Calculated properties

* 2H-WSe2: rev-vdW-DF2 minimum optical phonon frequency ω_min at the Γ point (imaginary modes negative) 22.27 1/cm
* strontium zirconium tin oxide Sr2ZrSnO6 (Fm-3m): SevenNet-0 (machine-learned potential) cell volume per atom 14 Å3/atom
* Al4SbAs3 (P-43m), +0.75% biaxial strain parallel to (001): DFT-PBE minimum optical phonon frequency ω_min at the Γ point (imaginary modes negative) 83.30 1/cm
* Hg2Cd4SeS5 (P3m1), +1.5% biaxial strain parallel to (11-20): HSEsol calculated bandgap 1.0 eV